{"formula": "Y4N3", "sg": "Pm-3m", "case": "C substituting for N, 1 in 24", "xc": "r2SCAN+D3(BJ)-ATM", "remark": "doubtful", "substitution energy E_sub [eV]": 2.73}
{"formula": "Sr4YSe5", "sg": "I4/m", "case": "Te substituting for Se (next to 4 Sr and 2 Y), 1 in 15", "xc": "r2SCAN meta-GGA", "a-axis lattice constant [Å]": 9.764, "cell length c [Å]": 6.171, "average nearest-neighbor distance at the 6-coordinate dopant site [Å]": 3.176, "relative change in mean atomic volume [%]": 1.433}
{"formula": "Hg2Zn5Se7", "sg": "Imm2", "case": "neutral Se vacancy (site 2 of 4), 28-atom cell", "xc": "HSE06 hybrid DFT", "average displacement of first-nearest-neighbor atoms away from the defect site [Å]": -0.131, "greatest distance moved by any host atom [Å]": 0.681}
{"formula": "V3Mo2Ru", "sg": "Cmmm", "case": "(010) surface, 6.4 Å film", "xc": "SG4", "workfunction [eV]": 4.63}
{"formula": "Sn3Ge8Si3", "sg": "Cm", "xc": "r2SCAN meta-GGA", "a-axis lattice constant [Å]": 13.61, "b [Å]": 4.103, "cell length c [Å]": 12.36}
{"formula": "tetragonal ordered Sn0.5Ge0.5Se2(101) surface", "sg": "P-42c", "case": "film 10.1 angstroms in thickness", "xc": "HSE06 hybrid DFT", "average distance from each atom to its closest neighbor [Å]": 2.402, "geometric slab thickness excluding atomic radii [Å]": 9.933, "closest atom–atom distance [Å]": 2.352}
{"formula": "CsUO3Br", "sg": "P21/m", "xc": "MACE-MPA-0 (machine-learned potential)", "volume [Å3/atom]": 25.7}
{"formula": "tetragonal FeRh3Sc4", "sg": "I4/mmm", "case": "neutral Sc antisite on the Rh site (site 2 of 2), 32-atom host supercell, chemical potentials taken from the elemental phases", "xc": "DFT (PBEsol)", "formation energy E_f [eV]": 2.82}
{"formula": "YZnSn", "sg": "P63/mmc", "case": "La substituting for Y (next to 6 Zn), 1 in 12", "xc": "HSE06 hybrid DFT", "substitution energy E_sub [eV]": -0.06}
{"formula": "tetragonal GaPd2Y3", "sg": "P4/mmm", "case": "Zr on the Y site (8-fold site), substitution level 1/12", "xc": "HSE06 hybrid DFT", "DOS near EF (about ±0.4 eV) [states/eV per atom]": 0.500}
{"formula": "BaCa", "sg": "P4/nmm", "case": "(100) surface, 9.3 Å film", "xc": "DFT (PBEsol)", "DOS near EF (about ±0.2 eV) [states/eV per atom]": 1.502}
{"formula": "tetragonal AgBa5", "sg": "P4/mmm", "xc": "r2SCAN meta-GGA", "a-axis lattice constant [Å]": 4.228, "cell length c [Å]": 18.36, "density [g/cc]": 4.021, "average distance from each atom to its closest neighbor [Å]": 3.890, "closest atom–atom distance [Å]": 3.552}
{"formula": "tetragonal MoNb7", "sg": "P4/mmm", "case": "neutral Nb vacancy defect (site 4 of 4), 32 atoms per supercell", "xc": "r2SCAN meta-GGA", "greatest distance moved by any host atom [Å]": 0.071}
{"formula": "RbScS2", "case": "(11-20) film, about 10 Å thick, with Na for the outermost Rb", "xc": "HSE06 hybrid DFT", "calculated Eg^dir [eV]": 2.567}
{"formula": "hexagonal CsLa2O4Rb", "sg": "P-6m2", "xc": "HSE06 hybrid DFT", "calculated Eg^dir [eV]": 4.481}
{"formula": "rhombohedral GaMn3N", "sg": "R-3m", "measured": "GaMn3N (cubic, Pm-3m): ordered moment 2.34 μB (for Mn, 4.2 K)", "xc": "HSE03", "largest atomic spin magnetic moment [μB]": 2.968}
{"formula": "orthorhombic Ba2CuF6", "sg": "Cmce", "case": "neutral F vacancy defect (12-fold site), 36 atoms per supercell", "xc": "r2SCAN meta-GGA", "cell spin magnetic moment [μB]": 3, "largest atomic spin magnetic moment [μB]": 0.633}
{"formula": "monoclinic Cd2O4Sn(100) surface", "sg": "C2/m", "case": "film 10.0 angstroms in thickness", "xc": "HSE06 hybrid DFT", "calculated Eg^dir [eV]": 2.235}
{"formula": "Rh2CoSe6", "sg": "C2/m", "case": "(110) surface, 10.7 Å film", "xc": "DFT (PBEsol)", "DOS near EF (about ±0.2 eV) [states/eV per atom]": 0.554}
{"formula": "monoclinic AlGa4N3P2(100) surface", "sg": "C2", "case": "film 7.7 angstroms in thickness", "xc": "PBEsol+D3", "remark": "doubtful: the cells may differ in a second way, such as a distortion that only some of them made, so their differences needn't come from the stated change", "E_vac − E_VBM [eV]": 5.45}
{"formula": "orthorhombic Si7Sn5", "sg": "Pmm2", "case": "neutral Si vacancy defect (site 4 of 7), 24 atoms per supercell", "xc": "PBEsol0", "calculated HOMO-LUMO energy gap ΔEHL [eV]": 0.000}
{"formula": "hexagonal FePt3", "sg": "P6_3/mmc", "measured": "FePt3 (phase not stated): ordered moment 3.3 μB (for Fe)", "xc": "HSE06 hybrid DFT", "DOS near EF (about ±0.2 eV) [states/eV per atom]": 0.326, "degree of spin polarisation around EF [%]": -41.95, "largest atomic spin magnetic moment [μB]": 3.814}
{"formula": "hexagonal Co3Si", "sg": "P6_3/mmc", "case": "Li on the Si site, 16.7% Li substitution", "xc": "DFT (PBEsol)", "degree of spin polarisation around EF [%]": -49.52, "largest atomic spin magnetic moment [μB]": 1.219}
{"formula": "orthorhombic Co2MoRh2Ta3", "sg": "Fmm2", "xc": "DFT (PBEsol)", "density [g/cc]": 13.99, "average distance from each atom to its closest neighbor [Å]": 2.652, "a-axis lattice constant [Å]": 5.541, "b [Å]": 7.453, "cell length c [Å]": 11.06, "mean nearest-neighbour (NN) distance of molybdenum for a coordination number of 12 [Å]": 2.706}